Simulation summary

When N on a lattice site (N_Si) in Si-I (charge 0, spin 1/2, about C3v symmetry, nucleus: Si with 4 Si at 2.35 to 2.36 Å, 5.83 Å from the atom with the most spin, mean of 3 alike) is calculated with DD-PBE0 on HSE06 geometries, the local spin population from Voronoi analysis is 0.018 electrons.